According to r2SCAN meta-GGA, AlTaN [P4/nmm] has a density of states within about 0.2 eV of the Fermi level of 0.358 states/eV per atom.

At the optB86b-vdW level, ZnIrLa [P6̄2m] shows a density of states within about 0.2 eV of the Fermi level of 0.482 states/eV per atom.

According to r2SCAN meta-GGA, Ga₃NiCo₂ [P4/mmm] ((001) in-plane biaxial strain of -0.5%) has a density of states within about 0.2 eV of the Fermi level of 0.434 states/eV per atom, an energy relative to the unstrained cell of 0.081 meV/atom and a mean in-plane stress, positive in tension of -0.466 GPa.

At the optPBE-vdW level, Zn₅MgBaP₂ [P4/mmm] (remark: doubtful) shows a density of states within about 0.2 eV of the Fermi level of 0.324 states/eV per atom.